Crystal, System, Theory, Remark, Transition level ε(1+/1-) measured down from the CBM [eV]
"nitrogen-on-oxygen substitutional defect in InGaZnO4 (amorphous, 3 K/ps cooling)", "where the host O had one 1.98 Å bond to Zn and three bonds to In of 2.15, 2.17 and 2.19 Å", HSE06, "a learned potential made the glass; not checked against measurements, and a related check on crystals missed; the RPA puts such levels lower in energy; one site in one model", 0.97